Calculated properties

S transport along the Σ11 (113)/[11̄0] symmetric tilt grain boundary in face-centred cubic Rh by RPBE (remark: the same calculation in r2SCAN missed its lab check) => vacancy-mediated migration barrier of substitutional S on Rh sites along [11̄0], as an S–vacancy pair 1.13 eV, vacancy-mediated migration barrier of substitutional S on Rh sites along [332̄], as an S–vacancy pair 1.50 eV, migration activation energy E_m of interstitial(cy) S parallel to [11̄0] 1.72 eV, migration activation energy E_m of interstitial(cy) S parallel to [332̄] 2.00 eV